Simulation summary

Y2AgSi3 in #187; r²SCAN; volume 19.9 Å³ per atom
TiGe2O6 in Cmmm; r²SCAN; volume 9.7 Å³ per atom
ScNbB2 in Amm2; GGA-PBEsol; volume 11.9 Å³ per atom
Ta9Ru7 in Pm-3m; r²SCAN; volume 15.9 Å³ per atom